Calculated properties

Within DFT-LDA, neutral H at an interstitial site (H_i) in tetragonal Cl2Cs (#139) (supercell of 30 atoms) (remark: doubtful: differences from other cells or methods may come from unequal k-meshes, smearings or other settings) is found to have a largest on-site spin moment of 0.239 μB.
Au on the Ni site (AuNi) in orthorhombic La4NiPt3 (#25) (1 in every 4 substituted) was studied in r2SCAN+rVV10 (remark: doubtful: the average over energy may be far from the value at the Fermi level itself, and can even change the other way), where its N(E) within ~0.4 eV of EF equals 0.725 states/eV per atom.